First-principles data

crystal; symmetry; case; functional; remark; result
ordered Ga0.75Al0.25N; P3m1; under uniaxial strain of -0.75% in the [0001] direction; PET-OMAD-S+D3(BJ) (machine-learned potential); -; "E_strained − E_unstrained 0.654 meV atom⁻¹; uniaxial stress σ (positive in tension) -2.566 GPa"
Sc2GeSiO7; Cm; -3% (001) biaxial strain; MACE-MPA-0+D3(BJ) (machine-learned potential); -; atomic volume 11.8 Å³/atom
platinum ditelluride (PtTe2); -; two-dimensional structure, isotropic in-plane strain of +4%; revPBE; without LO-TO splitting; highest phonon wavenumber at q = 0 (without LO–TO splitting) 163 cm^-1
ordered Cd0.5Zn0.5S; R3m; -; PBE+D3(BJ); doubtful: it includes the strain energy of another functional's geometry; relative energy E_rel (reference: P-4m2 ordering) 15.67 meV atom⁻¹
Ag3Ga3Sn2 intermetallic; Pmm2; 0.5 GPa; GGA-PBE; -; "unit-cell parameter a 4.626 angstrom; b lattice parameter 5.844 angstrom; unit-cell edge length c 6.138 angstrom; density ρ 7.708 g/cm³; mean NN distance 2.888 angstrom; minimum first-shell coordination distance d_min of Sn 2.981 angstrom"
Ge4STe3; Pm; -; GGA-PBEsol; -; atomic volume 24.8 Å³/atom
Mn3Co3Sn2 intermetallic; P-4m2; -; GGA-PBEsol; doubtful; "density of states within about 0.2 eV of the Fermi energy 1.078 states/eV per atom; spin polarization around the Fermi energy -58.09 %"
niobium vanadium nitride NbVN2; Pmma; -; GGA-PBEsol; -; density of states within about 0.4 eV of the Fermi energy 0.349 states/eV per atom
AgInCuSn intermetallic; Pm; 2 GPa; GGA-PBE; -; "unit-cell parameter a 5.693 angstrom; b lattice parameter 4.207 angstrom; unit-cell edge length c 6.839 angstrom; density ρ 8.243 g/cm³; mean NN distance 2.700 angstrom; minimum first-shell coordination distance d_min of Sn 2.603 angstrom"
TiV intermetallic; R-3m; -; PET-MAD-S 1.6 (machine-learned potential); -; atomic volume 15.5 Å³/atom
Ga3Al2AsSb4; Imm2; shear strain of +4.5% between the [100] and [001] directions; PBE0; doubtful: the step to a band edge, which was taken from another method's bands, may not hold here; calculated energy band gap 1.47 eV
VW; Cmmm; -4.5% biaxial strain in the (001) plane; CHGNet 0.3.0 (machine-learned potential); -; "E_strained − E_unstrained 59.09 meV atom⁻¹; mean biaxial stress (tension positive) -14.79 GPa"